DFT results

Ba4HfO6 (space group R-3c, #167), uniaxial [0001] strain of +1.5%, laterally clamped
functional: PBE
calculated minimum vertical band gap: 3.068 eV

Na2GeO3 (space group Cmc2_1, #36), +2.25% (001) biaxial strain
functional: GW (G₀W₀@PBEsol)
calculated minimum vertical band gap: 5.739 eV

ordered CaSe0.5Te0.5 (space group P-6m2, #187), fixed Mn2SeTe cell
functional: PBEsol
calculated minimum vertical band gap: 0.803 eV

Sr2TiSnO6 (space group Fm-3m), at 1.5 GPa
functional: PBE
calculated minimum vertical band gap: 3.102 eV

CdZnS2 (space group P-4m2), at 4.5 GPa
functional: HSEsol
calculated minimum vertical band gap: 2.642 eV

CdTe, +2.4% uniaxial strain parallel to [110]
functional: revPBE+D3(BJ)
calculated minimum vertical band gap: 0.704 eV
experiment: unstrained CdTe (F-43m): band gap = 1.49 eV (300 K)

1T-HfS2 (space group P-3m1), +2.25% shear strain between [1-100] and [11-20]
functional: GW (G₀W₀@PBE)
calculated minimum vertical band gap: 2.812 eV

Cd4SSeTe2 (space group P3m1, #156)
functional: mBJ
calculated minimum vertical band gap: 1.335 eV